DFT results

At the HISS level, C9H11ClN2O (P-1) (at 1.5 GPa) (remark: doubtful: the cell may not be fully relaxed) shows a mean electron effective mass of 4.19 electron masses.
At the sX-LDA level, GaNF (C2/m, no. 12) shows a mean electron effective mass of 0.69 electron masses.
At the DFT (PBEsol) level, SnZr2SiO8 (Imm2, no. 44) shows a mean electron effective mass of 0.46 electron masses.
At the DFT (PBEsol) level, As3InS6 (Cmc21, no. 36) shows a mean electron effective mass of 0.23 electron masses.
At the r2SCAN meta-GGA level, CO2 (P42/mnm, no. 136) (1.5 GPa) shows a mean electron effective mass of 0.69 electron masses.
At the WC level, MnHgMg2Te4 (P3m1, no. 156) (remark: not the ground state) shows a mean electron effective mass of 0.07 electron masses.
At the v2-sregTM level, YZrSbO6 (P-31c) shows a mean electron effective mass of 0.63 electron masses.
At the r2SCAN+D3(BJ) level, CTe2 (Pbcn, no. 60) (0.5 GPa) (remark: doubtful) shows a mean electron effective mass of 0.60 electron masses.